Si (Fd-3m), interstitial C at the 90° Shockley partial, Burgers vector 1/6⟨112⟩, line along ⟨110⟩, glide plane (111), core structure: glide set, with the single-period reconstruction, one defect per 15.4 Å of line; r2SCAN meta-GGA (remark: this method missed its lab check); E$_b$ to the dislocation (E$_b$ > 0 attractive), E$_F$ − E$_{VBM}$ = 0.08 eV: 2.12 eV; E$_b$ to the dislocation (E$_b$ > 0 attractive), E$_F$ − E$_{VBM}$ = 0.59 eV: 2.28 eV
GaAs (#216), As-site Te in the core of the 30° As-core Shockley partial, Burgers vector 1/6⟨112⟩, line along ⟨110⟩, glide plane (111), core structure: glide set, with its core atoms paired along the line, one defect per 16.0 Å of line; HSE06 on r2SCAN geometries (remark: the same calculation in r2SCAN missed its lab check in Si; the core shifts or is rebuilt, so it depends on the defects' spacing; includes the potential of a charged line, which depends on the cell); E$_b$ to the dislocation (E$_b$ > 0 attractive), E$_F$ − E$_{VBM}$ = 0.12 eV: 0.03 eV; E$_b$ to the dislocation (E$_b$ > 0 attractive), E$_F$ − E$_{VBM}$ = 0.93 eV: 0.89 eV
SiC (P63mc), B on C's site at the C core of the basal 30° Shockley partial, 4H polytype, Burgers vector 1/3⟨1-100⟩, line along ⟨11-20⟩, glide plane (0001), core structure: glide set, with its core atoms paired along the line, one defect per 12.3 Å of line; HSE06 on r2SCAN geometries (remark: the same calculation in r2SCAN missed its lab check in Si); E$_b$ to the dislocation (E$_b$ > 0 attractive), E$_F$ − E$_{VBM}$ = 0.46 eV: 1.89 eV; E$_b$ to the dislocation (E$_b$ > 0 attractive), E$_F$ − E$_{VBM}$ = 2.39 eV: 0.88 eV